Calculated properties

With r²SCAN, we obtain for an O vacancy (charge +1; the missing O was bonded to 3 In; nearest metals In at 2.0 Å, In at 2.0 Å, In at 2.4 Å, Ga at 3.2 Å and In at 3.5 Å) in amorphous In-Ga-O with In:Ga = 1:1 (remark: not checked against measurements; a learned potential made the glass; this form is never the stable one in HSE06) an rms width of the whole ESR spectrum from In, Ga and H hyperfine coupling of 251.4 mT, a standard deviation of the full EPR spectrum due to In, Ga and H hyperfine splittings excluding the largest-contributing nucleus of 149.0 mT and a spin participation ratio (as a fraction of a cell of about 180 atoms) of 0.065. With optB88-vdW//rev-vdW-DF2, we obtain for Al(Me-amd)I2 adsorbed on Al-terminated θ-CuAl2(001) (Me-amd: N,N'-dimethylacetamidinate) (remark: the same calculation in rev-vdW-DF2 missed its lab check) an adsorbate binding energy (negative = attractive) of -2.15 eV and a ΔE_form, energy zero set by solid Al and CH4, NH3, HI and H2 gases of -1.28 eV.